Computed values

VOSe [C2/m] by r2SCAN+rVV10 (remark: the magnetic order is undecided) -> magnetic moment per atom 0.35 Bohr magnetons per atom
RhCoO3 [R3c] by r²SCAN -> magnetic moment per atom 0.00 Bohr magnetons per atom
Mn3BaSe4 [Pnma] by r²SCAN -> mass per unit volume 4.55 g/cm³, energy above the lowest-energy combination of other phases 79 meV atom⁻¹, atomisation energy per atom 3.96 eV atom⁻¹
Ga3P4 [C2] by r2SCAN+rVV10 -> mass per unit volume 3.96 g/cm³, energy above the lowest-energy combination of other phases 64 meV atom⁻¹, atomisation energy per atom 3.70 eV atom⁻¹
RuBa2O6 [P-1] by r²SCAN (remark: the magnetic order is undecided) -> largest site-resolved magnetic moment 0.83 μB, saturation magnetisation μ_0M_s 0.00 T, ferromagnetic stabilization energy relative to the lowest competing magnetic order -1 meV per magnetic atom
RuLaSiO5 [P21] by r²SCAN -> ΔHf -2.62 eV atom⁻¹
Na3SiB3O8 [P-4] by r²SCAN -> magnetic moment per atom 0.00 Bohr magnetons per atom
IrCu4O4 [Immm] by PET-OMat, harmonic, on a structure that the potential relaxed and DFT didn't -> MLIP-predicted lowest ω_opt(Γ) (< 0 if imaginary) 99 cm-1, highest Γ-point phonon frequency without LO-TO splitting (machine-learning potential) 663 cm-1, minimum phonon frequency over cell-doubling q-points with a machine-learned interatomic potential (negative values denote imaginary frequencies) 24 cm-1, wavenumber of the largest imaginary mode from a machine-learned force field (written as negative, 0 if absent) 0 cm-1, phonon ω_max (MLIP) 665 cm-1, MLIP-predicted mean phonon wavenumber 309 cm-1
(001)-oriented Al2GaCo2Mn2SrAs surface [P4mm] by r²SCAN -> E_surf 0.90 J m-2
MnCoGa2 [P4/mmm] by r²SCAN -> mass per unit volume 8.05 g/cm³, energy above the lowest-energy combination of other phases 41 meV atom⁻¹, atomisation energy per atom 3.60 eV atom⁻¹, density of states at the Fermi level 0.29 per eV per atom
(012)-oriented CoMn surface [Imma] by r²SCAN -> E_surf 2.07 J m-2
ZnMg3O4 [P-6m2] by AFQMC on cohesion (against r2SCAN) -> AFQMC correction to E_coh -0.10 eV atom⁻¹
Cu3LaSb2 [P21/m] by r2SCAN+rVV10 -> ΔHf -0.50 eV atom⁻¹
Cu5TeS4 [P-3m1] by HSE06+D3 -> mass per unit volume 5.48 g/cm³
S [P21/c] by r2SCAN+D4 -> magnetic moment per atom 0.00 Bohr magnetons per atom
CrCa3O4 [Pmmm] by HSE06 -> magnetic moment per atom 0.00 Bohr magnetons per atom
PdRu3 [Pm-3m] by r²SCAN -> cell volume per atom 13.8 Å³/atom
V2HfO5 [P21/c] by r2SCAN+U+rVV10 -> mass per unit volume 6.85 g/cm³, energy above the lowest-energy combination of other phases 32 meV atom⁻¹
Os4Cu3O12 [Im-3] by r²SCAN (remark: the magnetic order is undecided) -> magnetic moment per atom 0.00 Bohr magnetons per atom
Zr15N16 [Im-3m] by r²SCAN -> calculated bandgap energy 0.00 eV
GaYO2 [P-3m1] by r²SCAN -> mass per unit volume 4.79 g/cm³, energy above the lowest-energy combination of other phases 302 meV atom⁻¹, atomisation energy per atom 5.73 eV atom⁻¹, density of states at the Fermi level 0.17 per eV per atom
MgMnTe2 [P3m1] by r2SCAN+rVV10 -> shear modulus μ 9 GPa, Young's modulus (Y) 24 GPa
Pt3Ta [P63/mmc], no spin by r²SCAN -> mass per unit volume 20.39 g/cm³, atomisation energy per atom 6.99 eV atom⁻¹, density of states at the Fermi level 0.45 per eV per atom
Ti2La4O9 [P2/c] by r2SCAN+U -> largest site-resolved magnetic moment 0.63 μB, saturation magnetisation μ_0M_s 0.06 T